r²SCAN gives Ag$_{3}$ScF$_{7}$ (space group No. 8) an average Bader volume of Ag of 18.2 Å^3, an average Bader volume of Sc of 8.2 Å^3 and an average Bader volume of F of 13.1 Å^3.
r²SCAN gives RbCuScS$_{3}$ (space group No. 63) an average Bader volume of Rb of 26.9 Å^3, an average Bader volume of Cu of 12.5 Å^3, an average Bader volume of Sc of 10.1 Å^3 and an average Bader volume of S of 29.4 Å^3.
r²SCAN gives Fe4Ni3Si (space group Immm) an average Bader volume of Fe of 11.1 Å^3, an average Bader volume of Ni of 11.6 Å^3 and an average Bader volume of Si of 11.8 Å^3.
r²SCAN gives SrBi$_{2}$ScO$_{6}$ (space group No. 146) an average Bader volume of Sr of 16.8 Å^3, an average Bader volume of Bi of 17.7 Å^3, an average Bader volume of Sc of 8.9 Å^3 and an average Bader volume of O of 15.1 Å^3.
r2SCAN+U gives Ba$_{2}$CuMo$_{2}$F$_{14}$ (space group No. 15) an average Bader volume of Ba of 23.9 Å^3, an average Bader volume of Cu of 9.9 Å^3, an average Bader volume of Mo of 10.6 Å^3 and an average Bader volume of F of 14.6 Å^3.
r2SCAN+rVV10 gives (NO2)SbF6 (space group Cmmm) an average Bader volume of Sb of 8.1 Å^3, an average Bader volume of N of 6.1 Å^3, an average Bader volume of O of 12.8 Å^3 and an average Bader volume of F of 14.9 Å^3.
r²SCAN gives KNbO$_{3}$ (space group No. 221) an average Bader volume of K of 15.6 Å^3, an average Bader volume of Nb of 8.9 Å^3 and an average Bader volume of O of 13.1 Å^3.
r²SCAN predicts that Zr$_{2}$OsSi$_{2}$ (space group No. 127) has an average Bader volume of Zr of 13.9 Å^3, an average Bader volume of Os of 23.3 Å^3 and an average Bader volume of Si of 16.1 Å^3.
r²SCAN predicts that RhPd$_{2}$Bi (space group No. 123) has an average Bader volume of Rh of 16.6 Å^3, an average Bader volume of Pd of 16.2 Å^3 and an average Bader volume of Bi of 18.1 Å^3.
r²SCAN gives EuSbO$_{2}$Br (space group No. 63) an average Bader volume of Eu of 19.3 Å^3, an average Bader volume of Sb of 18.8 Å^3, an average Bader volume of O of 13.7 Å^3 and an average Bader volume of Br of 32.8 Å^3.
r²SCAN predicts that Sr$_{3}$Zr$_{2}$Nb$_{2}$O$_{12}$ (space group No. 166) has an average Bader volume of Sr of 16.7 Å^3, an average Bader volume of Zr of 9.7 Å^3, an average Bader volume of Nb of 8.8 Å^3 and an average Bader volume of O of 14.6 Å^3.
r²SCAN gives Y$_{3}$Zn$_{8}$In (space group No. 160) an average Bader volume of Y of 16.7 Å^3, an average Bader volume of Zn of 18.6 Å^3 and an average Bader volume of In of 24.1 Å^3.